A Si vacancy (charge -1; spin moment 1 μB; 6.7 Å into the Si from the interface; nearest its centre are Si at 1.9 Å, Si at 1.9 Å and Si at 2.1 Å) in a stack of SiO2-on-silicon system with (110) substrate orientation was studied in PBEsol on HSE06 geometries (remark: atoms' shifts narrowly missed their lab check; one small model of the interface), where its defect-induced initial-state Si 2p binding-energy shift averaged over 2 atoms 1.9 Å from the defect center equals 0.29 eV, its initial-state Si 2p BE with the defect minus that without it, for one atom 2.1 Å from the defect center equals -0.64 eV, its initial-state Si 2p BE with the defect minus that without it, for one atom 2.2 Å from the defect center equals -0.42 eV, its initial-state Si 2p BE with the defect minus that without it, for one atom 3.4 Å from the defect center equals -0.07 eV, its initial-state Si 2p BE with the defect minus that without it, for one atom 3.5 Å from the defect center equals 0.06 eV and its initial-state Si 2p binding-energy shift caused by the defect (mean over 2 atoms 3.8 Å from the defect's centre, the 3rd highest in value of 3 sorts there) equals -0.43 eV.